First-principles data

According to PBEsol+SOC, hexagonal GdZn<sub>5</sub> in P6/mmm has a net magnetic moment of 1.17 μB per atom.
At the mBJ level, Rb2LiCrI6 in P-3m1 shows a net magnetic moment of 0.30 μB per atom.
At the HSE06 level, monoclinic BrCrSe in C2/m (uud state) shows a net magnetic moment of 0.33 μB per atom.
At the r2SCAN level, MnPd3Zn4 in P4/mmm (-1% biaxial strain in the (001) plane) shows a net magnetic moment of 0.40 μB per atom.
At the LDA (VWN) level, orthorhombic Co<sub>4</sub>Ir<sub>3</sub> in Immm (P = 9 GPa) shows a net magnetic moment of 0.42 μB per atom.
According to HSE06, tetragonal PbPu<sub>3</sub> in P4mm has a net magnetic moment of 0.00 μB per atom.
According to r2SCAN, rhombohedral AlCr<sub>2</sub>O<sub>6</sub>Y in R3 (R3 chemical order, 62% hetero-pairs) (remark: not the ground state) has a net magnetic moment of 0.60 μB per atom.
According to OFR2, hexagonal B<sub>2</sub>Co<sub>3</sub>Hf in P6/mmm (at the lattice parameters of VCo<sub>3</sub>B<sub>2</sub>) has a net magnetic moment of 0.00 μB per atom.
At the PBEsol level, rhombohedral AlO<sub>3</sub>Ti in R-3 (biaxially strained by +1.5% in the (0001) plane) shows a net magnetic moment of 0.20 μB per atom.
At the TM level, orthorhombic Ca<sub>3</sub>CoMn<sub>2</sub>Ru<sub>3</sub>Sb<sub>6</sub> in F222 (remark: doubtful) shows a net magnetic moment of 0.33 μB per atom.
At the LDA+U level, MnGeBr4 in C2/m (on the lattice of MnGeCl4) shows a net magnetic moment of 0.83 μB per atom.
At the PBEsol level, rhombohedral AuCu<sub>2</sub>Fe in R-3m (at the lattice parameters of FePd<sub>2</sub>Au) shows a net magnetic moment of 0.73 μB per atom.
At the TM level, tetragonal SSiU in P4/nmm (biaxially strained by +0.8% in the (001) plane) shows a net magnetic moment of 0.59 μB per atom.
According to r2SCAN, trigonal Co<sub>3</sub>Ga<sub>2</sub>Mn in P-3m1 (ε_[1-100] = +1.2%, uniaxial) has a net magnetic moment of 0.82 μB per atom.
At the PBEsol level, CrPt6Cu in Fm-3m (at 2 GPa) (remark: doubtful) shows a net magnetic moment of 0.26 μB per atom.
According to PBEsol, RuNi3Cu4 in P-4m2 has a net magnetic moment of 0.27 μB per atom.